Calculated properties

According to r²SCAN+rVV10, C13H18N4S [P-1] has a splitting of the top two valence bands of 0.00 eV.
At the r²SCAN+rVV10 level, monoclinic Cs₄Ti₃S₁₄ [C2/c] shows a splitting of the top two valence bands of 0.10 eV.
According to r²SCAN, rhombohedral CaSn(SO₄)₃ [R3c] has a splitting of the top two valence bands of 0.00 eV.
At the r²SCAN+rVV10 level, P₄N₄Cl₈ (K form) shows a splitting of the top two valence bands of 0.00 eV.
According to r²SCAN, monoclinic Na₃SiH₇ [C2/m] has a splitting of the top two valence bands of 0.77 eV.
At the r²SCAN+rVV10 level, CaCd(OH)2Cl2 [P3m1] shows a splitting of the top two valence bands of 0.00 eV.